Simulation summary

## Zr8TaN9 (I4/mmm, #139)
r2SCAN meta-GGA results
incompressibility: 271 GPa

## Nb2VN3 (P63/mmc)
r2SCAN meta-GGA results
incompressibility: 313 GPa